DFT results

YScIrZn intermetallic, slab model of the (110) surface, thickness ≈ 10 Å; DFT (PBEsol); lattice constant a: 4.729 Å; lattice constant b: 6.688 Å; mean distance to the nearest neighbour: 2.703 Å; height between the outermost atoms: 7.715 Å
cerium platinum silicide CePtSi (I4_1md, no. 109), (100) facet, 6.1 Å thick layer; DFT (r2SCAN); mean distance to the nearest neighbour: 2.576 Å; distance between the film's outermost nuclei: 4.391 Å; shortest distance between two atoms: 2.363 Å
rubidium vanadium bromide RbVBr3, slab model of the (10-10) surface, thickness of about 13 Å, with substitution of the outermost Rb by Cs; BEEF-vdW; ionization energy: 2.95 eV
niobium vanadium telluride NbV3Te8 (R-3m, no. 166), two-dimensional crystal, 1-layer slab; rVV10; net magnetic moment: 0.28 μB/atom
hafnium titanium niobium nitride HfTi2NbN4 (P4mm, no. 99), chromium on the titanium site (CrTi) (site 1 of 2), 1 of 8 replaced; DFT (r2SCAN) (remark: doubtful: it includes the strain energy of another functional's geometry); substitution energy: 2.76 eV
Rh3Sn intermetallic (Fmmm, no. 69); DFT (PBEsol) (remark: doubtful: it relaxed to a cell whose proportions differ from the given one's by over 8%); bulk modulus: 233 GPa
CaCrP2O7 (P-1); hybrid DFT (HSE06) (remark: not the ground state); lattice constant a: 6.194 Å; lattice constant b: 6.495 Å; lattice constant c: 7.220 Å
Ba9Ga4 intermetallic (I4/m, no. 87), (001) facet, 8.4 Å thick layer; DFT (PBEsol); density of states within about 0.2 eV of the Fermi level: 0.979 states/eV per atom